Simulation summary

* Sb2Se (P-3m1, No. 164): rev-vdW-DF2 heat of formation -0.1 eV atom⁻¹
* B2 FeCo: DFT-r2SCAN width of the photon-energy interval showing hyperbolic behaviour 0.00 eV, C* value in CIELAB colour space 2, L* value 76, CIE a* 2, b* 1, smallest eigenvalue of the plasma frequency tensor 7.16 eV
* AcRh6Sn4 (P-6m2, No. 187): the Boltzmann equation for a metal (on r²SCAN's electron-phonon coupling, with PBEsol's spin-orbit correction) r2SCAN electron mean free path at 300 K, including any spin-orbit correction 9.1 nm, intrinsic (phonon-limited) resistivity ρ at 300 K 26.31 μΩ·cm, r2SCAN resistivity of a square wire of width 8 nm at 300 K, including any spin-orbit correction 51.7 μΩ·cm, electron Drude lifetime τ_D at T = 300 K from r2SCAN, with spin–orbit correction if any 18.1 fs, r2SCAN electrical resistivity anisotropy ratio (max/min, including any SOC correction) 1.19, phonon-limited resistivity at 300 K along the most conductive direction (r2SCAN, with any spin-orbit correction) 24.90 μΩ·cm
* ordered CdTe0.5Se0.5 (P-4m2, No. 115), start: r²SCAN: G0W0@r²SCAN smallest direct energy gap from single-shot GW with r²SCAN orbitals and eigenvalues 1.59 eV, energy difference between the lowest direct and fundamental quasiparticle gaps (G₀W₀, r²SCAN starting point) 0.00 eV
* Ti3Al (P63/mmc): r²SCAN, from the optical spectrum Drude plasma energy ħω_p 2.23 eV
* Ba3NbAs3O (Pnma, No. 62): r²SCAN+rVV10 calculated band gap 1.3 eV
* Cd3ZnS4 (P-43m): a fit to the RPA's screening (on r²SCAN's bands) screening wave vector 1.25 Å⁻¹
* Ti2BC(101) slab (Cmcm, No. 63): DFT-r2SCAN surface energy per unit area 2.2 J m-2
* Sc7In3 (Immm), wavelength: 633, thickness: 10: PBEsol, from the optical spectrum Drude plasma energy ħω_p 2.18 eV
* YAgO2 (P6_3/mmc, No. 194): HSEsol calculated band gap 3.9 eV
* Ti5Al2C3 MAX phase: DFT-r2SCAN elastic shear modulus 132 GPa, Young modulus 310 GPa
* kesterite CZTSe (I-4, No. 82): DFT-r2SCAN magnetic moment 0.0 Bohr magnetons per atom
* chromium(II) orthosilicate (Fddd, No. 70): r²SCANh heat of formation -2.5 eV atom⁻¹
* Bi4GeSe7 (P-3m1): r²SCANh magnetic moment 0.0 Bohr magnetons per atom
* Zr4CuAl(001) slab (I422, No. 97): DFT-r2SCAN surface energy per unit area 1.8 J m-2
* rock-salt SrTe (Fm-3m): Boltzmann equation in r²SCAN Wigner coherence term as a fraction of the total lattice thermal conductivity at 300 K (r2SCAN, Boltzmann transport) 0.50 %, ratio of maximum to minimum directional lattice thermal conductivity at 300 K from the Boltzmann transport equation with the r2SCAN functional 1.00, smallest principal value of the lattice thermal conductivity tensor at 300 K from the Boltzmann transport equation with r²SCAN 9.94 W/(m·K), mean relative spectral width of the phonon modes at 300 K from Boltzmann transport theory at the r²SCAN level 0.90 %, r2SCAN BTE lattice thermal conductivity at 300 K, averaged over x, y and z 9.94 W/(m·K), average lattice thermal conductivity at 300 K for a grain size of 50 nm (r2SCAN) 5.4 W/(m·K)